Calculated properties

Mo [Im-3m], Ti-B pair (Ti on Mo's site and interstitial B), 108-site supercell by r²SCAN (remark: not checked against measurements; the interaction reaches far, so further shells and periodic images may matter) => binding energy (of the most stable configuration found, positive if they attract) 0.098 eV
hexagonal Ru [#194], pair of off-center substitutional Cl atoms on Ru sites, 96-atom supercell, Cl–Cl distance 2.81 Å, site separation 2.65 Å, no common host neighbours, both Cl coordinated by 4 Ru by r²SCAN (remark: this method missed its lab check on indium's pairs in Cu and Ag; may include binding to the vacancy beside Cl) => binding energy (positive if they attract) 1.209 eV